Computed values

Fd-3m ZrMo2 (111)/P21/m TiS3 (10-1)
functional: r2SCAN+rVV10
remark: this method failed a lab check: work of separation
work of separation: 3.99 J/m²

film of I-42d CuAlTe2 (110) on Pna21 BiInO3 (010)
functional: r2SCAN+rVV10 with HSE06 band edges
valence offset (film less substrate): 2.00 eV

Ti3Sb/diamond (111)
functional: r2SCAN with HSE06 band edges
remark: this method failed its lab check
electron barrier: 3.86 eV
hole barrier: 1.44 eV

Ga (010) coating on WSi2 (101)
functional: r2SCAN+rVV10
work of separation: 2.31 J/m²
work of adhesion (at most twice the metal's surface energy): 2.31 J/m²
contact angle: 42 degrees
spacing: 1.75 Å

film of Fm-3m SnTe (110) on F-43m CdTe (110)
functional: r2SCAN+rVV10 with dielectric-dependent hybrid r2SCAN band edges
remark: this method missed its lab check
valence offset (film less substrate): 1.12 eV
conduction offset (film less substrate): -0.29 eV

film of Fd-3m La2Hf2O7 (110) on F-43m SiC (110)
functional: r2SCAN+rVV10 with HSE06 band edges
valence offset (film less substrate): -1.37 eV
conduction offset (film less substrate): 2.31 eV

R-3m Ti5Al2C3 (0001)/R-3m KErS2 (0001)
functional: r2SCAN+rVV10
shortest distance across: 3.97 Å
interface dipole: 2.86 eV

VZn3 on AlSb(001)
functional: r2SCAN
interface energy: 0.87 J/m²